Computed values

We ran TASK on V_O–N complex near the a-Al$_{2}$O$_{3}$/a-InGaZn$_{4}$O$_{7}$ interface (0.4 Å from interface 2 on the amorphous Al$_{2}$O$_{3}$ side) (remark: one site in one model; the same calculation in HSE06 missed its lab check) and found that its transition level above valence band of amorphous InGaZn4O7 (+1/-1) is 0.49 eV.